Computed values

- HfSe2, sheet: PET-OMat-S+D3(BJ) (machine-learned potential) (remark: without LO-TO splitting) maximum zone-center phonon frequency (no LO-TO splitting) 222 cm⁻¹